Within PW91, Si substituting for Sb (next to 6 Se) in a sheet of Sb2Se2Te (under -1.6% of biaxial strain in its plane, 7.14% Si) (remark: doubtful) is found to have a total magnetization of the cell of 0.498 μB and a maximum local spin moment of 0.074 μB. Within vdW-DF-cx, an As(S) center in wurtzite MgS (doped with 4.17% arsenic) is found to have a total magnetization of the cell of 1 μB and a maximum local spin moment of 0.583 μB. Within PBEsol, Ag substituting for Pb in PbF2 (space group Fm-3m) (1 in 8) is found to have a total magnetization of the cell of 0.954 μB and a maximum local spin moment of 0.234 μB. Within r2SCAN, a N(O) center (site 1 of 2) in In₂Cu₃ScO₆ (space group C2/m) (1-in-18 replacement) is found to have a total magnetization of the cell of 1 μB and a maximum local spin moment of 0.193 μB. Within PBEsol+U, a V(Sr)[0] center in TiSr₂O₄ (space group Fmmm) (35-atom supercell, -2% in-plane biaxial strain, (110)-oriented in the ordered crystal's frame) is found to have a total magnetization of the cell of 2 μB and a maximum local spin moment of 0.223 μB. Within PBE, a C(N) center (site 5 of 6) in Al₂Ga₃InN₆ (space group P3m1) (1-in-18 replacement) (remark: doubtful: the moment doesn't fit the electron count, so bands are partly filled on this k-mesh) is found to have a total magnetization of the cell of 0.750 μB and a maximum local spin moment of 0.194 μB. A V(N)[0] center in CuAu-ordered GaAlN₂ (32-atom supercell) was studied in PBEsol, where its total magnetization of the cell equals 0.947 μB and its maximum local spin moment equals 0.057 μB. A Bi(Hf) center (site 3 of 3) in ZrHf₃S₃Se₅ (space group P3m1) (1-in-9 replacement) was studied in LDA (remark: doubtful), where its total magnetization of the cell equals 0.000 μB and its maximum local spin moment equals 0.000 μB. Within PBEsol, a V(Li)[0] center in ferroelectric NbLiO₃ (40-atom supercell) is found to have a total magnetization of the cell of 0.999 μB and a maximum local spin moment of 0.093 μB. A Hᵢ[0] center in cubic K₂SiF₆ (space group Fm3̄m) (36-atom supercell) was studied in PBE+D3(BJ), where its total magnetization of the cell equals 1 μB and its maximum local spin moment equals 0.755 μB. Within PBEsol, a F(O) center (6-fold site) in Ti₂SrBaO₆ (space group I4mm) (1-in-24 replacement) (remark: doubtful) is found to have a total magnetization of the cell of 0.454 μB and a maximum local spin moment of 0.056 μB. A Cd(Ag) center in AgNO₃ (space group R3c) (doped with 12.5% cadmium) was studied in r2SCAN (remark: doubtful: the moment doesn't fit the electron count, so bands are partly filled on this k-mesh), where its total magnetization of the cell equals 0.778 μB and its maximum local spin moment equals 0.055 μB.